Simulation summary

otherwise hydrogen-saturated 2×1 silicon (001) surface, band of the bend of CH bonded to C and Si (the 2nd highest in wavenumber of 3 such; one mode per cell) at the reacting site after the step C2H2(g) → C2H2* (at the two atoms of one dimer (bare Si and bare Si)), supercell cross-section 2.4 nm² by rev-vdW-DF2 (remark: not checked against measurements; the product may have lower forms) => I_IR per cell (E ⊥ surface) 0.0 km/mol
amorphous SiO2 with 4.1 OH per nm², band of the antisymmetric C-H stretch of CH3 bonded to Si (6 modes per cell) at the reacting site after the step O-H* + SiMe3(OEt) → O-SiMe3* + EtOH, 1.5 nm² cell by rev-vdW-DF2 (remark: not checked against measurements; one small patch, and a learned potential made the glass; the product may have lower forms) => I_IR per cell (E ⊥ surface) 8.3 km/mol
hydroxylated monoclinic HfO2(-111), with 2.3 terminal OH and 2.3 bridging OH per nm², band of the symmetric C-H stretch of CH2 bonded to C and S (one mode per cell) at the reacting site after the step OH* + EtSH → SEt* + H2O, 1.3 nm² cell by r2SCAN+rVV10 (remark: not checked against measurements; the product may have lower forms) => I_IR per cell (E ⊥ surface) 4.0 km/mol
β-Si3N4(0001) with 6.0 NH2 and 6.0 NH per nm², band of the symmetric C-H stretch of CH3 bonded to O (3 modes per cell) at the reacting site after the step N-H* + Hf(OMe)4 → N-Hf(OMe)3* + MeOH, 1.5 nm² cell by rev-vdW-DF2 (remark: not checked against measurements; the product may have lower forms) => I_IR per cell (E ⊥ surface) 97 km/mol